Ni5PdGe3 [Amm2]; DFT-PBEsol; heat of formation: -0.37 eV per atom
SrTaSbO₆ [P312]; hybrid DFT (HSE06); heat of formation: -2.52 eV per atom
MgAg2Cd [P4/mmm]; LAK; D(E) averaged from about 0.2 eV below to about 0.2 eV above E_F: 0.278 states/eV per atom
Pb₃ZnSnS₅ [R3m]; MACE-MPA-0 (machine-learned potential); lowest zone-centre optic mode frequency (negative when imaginary): -33.87 1/cm
Ti₂Al₃Ru₃ [R3̄m]; AM05; D(E) averaged from about 0.4 eV below to about 0.4 eV above E_F: 0.813 states/eV per atom
La₈Cu₂Ag [C2/m], biaxial ε_∥ = -2.4%, (010) plane; DFT-PBEsol; D(E) averaged from about 0.4 eV below to about 0.4 eV above E_F: 1.089 states/eV per atom; E_strain: 6.517 meV atom⁻¹; half-trace of the in-plane stress tensor (compression negative): -1.497 GPa
BaIn4P2 [C2/m]; hybrid DFT (HSE06) (remark: doubtful: it includes the strain energy of another functional's geometry); heat of formation: -0.29 eV per atom
W₃Pt [Pm3̄n]; MACE-MPA-0 (machine-learned potential); heat of formation: -0.05 eV per atom
La₄GePTe₂ [Imma], Imma-type order, 62% pairs of dissimilar atoms; hybrid DFT (HSE06) (remark: doubtful: it includes the strain energy of another functional's geometry); configurational energy (P2/m ordering taken as zero): 37.69 meV atom⁻¹
Ga4Al4Te3SeS4 [P3m1], -4.5% uniaxial strain along [11-20]; rev-vdW-DF2 (remark: doubtful); electron effective mass: 0.49 mₑ
PdCoSn₆ [R3̄]; HSE12; average volume per atom: 23.3 Å³ per atom
NiAuPd₃In [P6̄m2]; DFT (r2SCAN); average volume per atom: 15.7 Å³ per atom